Simulation summary

KNaGeF<sub>6</sub> (F-43m, no. 216) was studied in PBE, where its a-axis lattice constant equals 8.292 angstrom, its calculated density equals 2.898 g cm⁻³, its avg. NN distance r<sub>NN</sub> equals 2.011 angstrom, its minimum first-shell distance around Na equals 2.310 angstrom and its maximum first-shell bond length around sodium equals 2.310 angstrom.

Within PBEsol, ordered InP<sub>0.25</sub>As<sub>0.25</sub>Sb<sub>0.5</sub> (Cm, no. 8) (+1% (001) biaxial strain) is found to have an a-axis lattice constant of 14.85 angstrom, a cell length b of 4.464 angstrom, a lattice parameter c of 7.595 angstrom, a calculated density of 5.426 g cm⁻³, an avg. NN distance r<sub>NN</sub> of 2.651 angstrom and a minimum first-shell distance around In of 2.558 angstrom.